DFT results

a Pca2_1 HfO2 (001) slab in vacuum (6 cation layers) (bulk polarization along c, 1×2 supercell (52 Å²) containing 1 Ca in place of Hf in the central layers and 1 O vacancy, with 2 OH⁻ bound to the positive termination and as many H⁺ to the negative) was studied in r2SCAN+rVV10 (remark: not checked against measurements; includes a lasting rearrangement of the host), where its smallest separation between calcium and a vacant oxygen site equals 4.16 Å and its average bond vector change in regions remote from the dopants equals 0.06 Å.